Simulation summary

Compound & System & Method & Remark & Thermochemical onset at 0 K [eV] \\
\hline
gas-phase electron-impact dissociative ionization e + NOI → NI⁺ + O + 2e & - & PBE0-D3(BJ)//ωB97X-D3(BJ) & not checked against measurements & 15.33 \\
gas-phase dissociative ionization e⁻ + GeH2(py) → GeH2 + pyridine⁺ + 2 e⁻ & py: pyridine & B2GP-PLYP-D3(BJ)//ωB97X-D3(BJ) & not checked against measurements & 10.25 \\
formation of the TiFCl⁺/F⁻ ion pair in electron collisions with free TiF$_{2}$Cl molecules & - & B2GP-PLYP-D3(BJ)//ωB97X-D3(BJ) & not checked against measurements & 10.85 \\
dissociative electron ionisation of isolated SnCl$_{2}$(NH$_{2}$) (products: SnCl$_{2}$, NH$_{2}$⁺, 2 e⁻) & - & ωB97M-V//ωB97X-D3(BJ) & not checked against measurements & 12.37 \\
the gas-phase dissociative ionization e⁻ + Ga(NH2)2 → Ga(NH2)⁺ + NH2 + 2 e⁻ & - & CCSD(T)//ωB97X-D3(BJ) & not checked against measurements & 10.22 \\
the gas-phase dissociative electron attachment e⁻ + POCl3 → POCl2⁻ + Cl & - & B2GP-PLYP-D3(BJ)//ωB97X-D3(BJ) & not checked against measurements & -0.03 \\
RuO$_{2}$ + O⁻ channel of DEA to gaseous RuO$_{3}$ & - & r2SCAN-D4//ωB97X-D3(BJ) & not checked against measurements & 3.54 \\
reaction AsH$_{2}$(CF$_{3}$)(g) + e⁻ → AsH$_{2}$⁻(g) + CF$_{3}$(g) & - & ωB97M-V//ωB97X-D3(BJ) & not checked against measurements & 1.57 \\
gas-phase dissociative electron attachment e⁻ + ZnCl(acac) → ZnCl⁻ + acac & acac: acetylacetonato & r2SCAN-D4//ωB97X-D3(BJ) & not checked against measurements & 2.03 \\
the gas-phase dissociative ionization e⁻ + AlF2(NH2) → AlF2 + NH2⁺ + 2 e⁻ & - & CCSD(T)//ωB97X-D3(BJ) & not checked against measurements & 15.75 \\
gas-phase dissociative ionization e⁻ + GaMe2(NSi2H6) → GaMe(NSi2H6) + CH3⁺ + 2 e⁻ & - & r2SCAN-D4//ωB97X-D3(BJ) & not checked against measurements & 13.14 \\
the gas-phase dissociative electron attachment e⁻ + WCp(CO) → WCp⁻ + CO & - & PBE0-D3(BJ)//ωB97X-D3(BJ) & not checked against measurements; a ground state's spin is unsure & 1.89 \\
gas-phase electron-impact dissociative ionization e + HCOOH → HOCH⁺ + O + 2e & parent molecule: formic acid & PBE0-D3(BJ)//ωB97X-D3(BJ) & - & 16.31 \\
gas-phase dissociative ionization e⁻ + SnMeI → SnI⁺ + CH3 + 2 e⁻ & - & B2GP-PLYP-D3(BJ)//ωB97X-D3(BJ) & not checked against measurements & 9.19 \\
gas-phase dissociative electron attachment e⁻ + Ta(NtBu)H → Ta(NtBu)⁻ + H & - & B2GP-PLYP-D3(BJ)//ωB97X-D3(BJ) & not checked against measurements; a ground state's spin is unsure; lacks the spin-orbit correction; spin-contaminated & 2.21 \\
gas-phase dissociative ionization e⁻ + ZrEtCl → ZrCl⁺ + C2H5 + 2 e⁻ & - & PBE0-D3(BJ)//ωB97X-D3(BJ) & not checked against measurements; a ground state's spin is unsure & 9.52 \\
CoCl(NH$_{2}$) + Cl⁻ channel of DEA to gaseous CoCl$_{2}$(NH$_{2}$) & - & B2GP-PLYP-D3(BJ)//ωB97X-D3(BJ) & not checked against measurements; an electronic state is unsure & -1.66 \\
gas-phase ion-pair formation e⁻ + LaCl3(NCMe) → LaCl3⁻ + MeCN⁺ + e⁻ & NCMe: acetonitrile & r2SCAN-D4//ωB97X-D3(BJ) & not checked against measurements & 11.31 \\
gas-phase dissociative ionization e⁻ + AlMe2(NHtBu) → AlMe(NHtBu)⁺ + CH3 + 2 e⁻ & - & PBE0-D3(BJ)//ωB97X-D3(BJ) & not checked against measurements & 9.25 \\
loss of Cl⁻ from MnCl(CO)3 on gas-phase electron attachment to leave neutral Mn(CO)3 & - & PBE0-D3(BJ)//ωB97X-D3(BJ) & not checked against measurements; the double hybrid and the other functionals disagree & 0.41 \\
gas-phase dissociative ionization e⁻ + MeNHNH2 → NH2NHCH2⁺ + H + 2 e⁻ & parent molecule: methylhydrazine & CCSD(T)//ωB97X-D3(BJ) & - & 9.87 \\
the gas-phase dissociative electron attachment e⁻ + B(CF3)2 → B(CF3)⁻ + CF3 & - & PBE0-D3(BJ)//ωB97X-D3(BJ) & not checked against measurements & 2.24 \\
dissociative ionization channel e⁻ + RuH$_{2}$(CO) → RuH$_{2}$⁺ + CO + 2e⁻ (gas phase, rearranged cation) & - & PBE0-D3(BJ)//ωB97X-D3(BJ) & not checked against measurements & 9.99 \\
gas-phase dissociative electron attachment e⁻ + Se(NH2)(NEtMe) → Se(NEtMe)⁻ + NH2 & - & CCSD(T)//ωB97X-D3(BJ) & not checked against measurements & 0.69 \\